[r²SCAN+rVV10] orthorhombic Hf₂NbZr₃GeSi₂ (Amm2) (remark: doubtful: it includes the strain energy of another functional's geometry): enthalpy of mixing ΔH_mix from the P-62m end members Hf₃Zr₃GeSi₂ and Nb₃Zr₃GeSi₂ = -13.47 meV/atom